Compound & Functional & Remark & Shortest bond from adsorbate B to surface Si [Å] & Shortest bond from adsorbate B to surface Co [Å] & Longest B-B bond length within the adsorbate [Å] \\
\hline
adsorbed BBB on Si-terminated CoSi$_2$(111) & rev-vdW-DF2 & a pose that displaces a surface atom is lower & 1.98 & 2.04 & 1.68 \\